{"compound": "SrGe₂ (strontium digermanide)", "space_group": "P6₃/mmc", "method": "DFT-r2SCAN", "total magnetic moment per atom [Bohr magnetons per atom]": 0.0}
{"compound": "KAlTe₂", "space_group": "I4̄2d", "method": "r2SCAN+rVV10", "total magnetic moment per atom [Bohr magnetons per atom]": 0.0}
{"compound": "Rb₂FeF₄", "space_group": "I4/mmm", "method": "DFT-HSE06", "total magnetic moment per atom [Bohr magnetons per atom]": 0.0}
{"compound": "BaCaSn", "space_group": "P6₃/mmc", "method": "DFT-r2SCAN", "total magnetic moment per atom [Bohr magnetons per atom]": 0.0}